[DFT-r2SCAN] Rb3K2LiBi2 in R-3m (remark: doubtful): hole mass (harmonic mean over directions) = 1.131 m_e